Simulation summary

Crystal  Symmetry  System  Theory  Remark  Electron affinity (EA) [eV]
Ag$_2$CdSiSSe$_3$(010) surface  Cm  d$_{slab}$ = 4.1 Å  r²SCAN  -  3.43
LaZnPO(101) surface  P4/nmm  d$_{slab}$ = 3.6 Å  PBEsol  -  2.19
Zn2SnSiN4  Pmn21  (010) surface, 11.2 Å film  HSE06  -  3.38
InAlS3  -  P substituting for S (site 1 of 3) in a sheet, 1 in 24  HISS  doubtful  5.06
rubidium zinc phosphide (RbZnP)  P$\bar{6}$m2  (11$\bar{2}$0) slab, d$_{slab}$ = 10.1 Å  HISS+SOC  -  1.88
Cs$_2$PbSbH(010) surface  P2$_1$/m  d$_{slab}$ = 9.3 Å  PBEsol+D3(BJ)  -  2.07
YSbS$_3$(010) surface  P2$_1$/m  d$_{slab}$ = 8.1 Å  r²SCAN  -  3.91
Cs2GeBr6  Fm-3m  (110) surface, 11.3 Å film  r²SCAN  -  5.27
manganese nickel oxide (Mn$_2$NiO$_8$)  -  2D sheet  PBEsol  -  7.24
Sr$_2$CaBN$_3$(110) surface  P4/mmm  d$_{slab}$ = 7.8 Å  r²SCAN  -  1.44
strontium calcium magnesium phosphide (SrCaMgP$_2$)  -  (110)-oriented film, ~8 Å thick, indexed on the ordered crystal's axes, outermost Ca replaced by Ba  MGGAC  -  1.12
germanium carbide  P2/m  2D sheet, 3-layer slab  HSE06+D3(BJ)  -  4.31
potassium hexafluoroiridate(V)  R$\bar{3}$m  (11$\bar{2}$0) slab, d$_{slab}$ = 15.2 Å  mBEEF  -  7.61
MgZn4Se4Te  Cm  (010) surface, 8.2 Å film  r2SCAN+D3(BJ)  -  3.34
Ba2MgH6  Fm-3m  (111) surface, 13.8 Å film  PBEsol  -  1.17
TiGeO4  I-4m2  (100) surface, 3.7 Å film  r²SCAN  -  4.48
12H-CdI2  P-3m1  sheet, 1 layer  LDA  -  3.71
lithium strontium phosphide (LiSrP)  P6$_3$/mmc  (11$\bar{2}$0) slab, d$_{slab}$ = 4.3 Å  TASK  -  0.45
Ag$_2$ZnSiO$_4$(100) surface  I$\bar{4}$  d$_{slab}$ = 9.9 Å  r²SCAN  -  5.18
wurtzite-derived cadmium germanium nitride(010) surface  -  d$_{slab}$ = 13.7 Å  HSE06  -  4.21
nickel(IV) oxide  P6$_3$mc  2D sheet, 3-layer slab  HSE06+D3  -  6.84
CdHg$_4$Se$_2$Te$_3$(100) surface  I$\bar{4}$m2  d$_{slab}$ = 9.0 Å  HSE06  -  4.32
beryllium cadmium telluride (BeCd$_3$Te$_4$)  I$\bar{4}$2m  (100) slab, d$_{slab}$ = 6.3 Å  WC  -  4.42
cesium sodium mercury fluoride (CsNaHgF$_6$)  P312  (11$\bar{2}$0) slab, d$_{slab}$ = 8.9 Å  r²SCAN  -  7.74
Al$_6$AsSb$_5$(100) surface  C2  d$_{slab}$ = 12.9 Å  r²SCAN  -  4.15
Ge$_4$Si(001) surface  I4$_1$/amd  14.0 Å thick hydrogen-passivated film  HISS  -  3.31
cesium tin mercury bromide (Cs$_2$SnHgBr$_6$)  R$\bar{3}$  (11$\bar{2}$0) slab, d$_{slab}$ = 12.0 Å  HISS  -  4.23
AgIBr$_2$(100) surface  C2/m  d$_{slab}$ = 11.0 Å  PBEsol+D3(BJ)  -  5.29
zirconium tin sulfide (ZrSn$_4$S$_{10}$)  C2/m  2D sheet, 2-layer slab  EV93  -  5.13
Au$_2$BrI  P4$_2$cm  2D sheet, 4-layer slab  LDA  doubtful  3.34
barium calcium bismuth bromide (BaCaBiBr)  R$\bar{3}$m  (10$\bar{1}$1) slab, d$_{slab}$ = 13.5 Å  r²SCAN  -  1.72
W$_2$S$_3$Te  C2/m  2D sheet, 3-layer slab  HISS  doubtful  4.44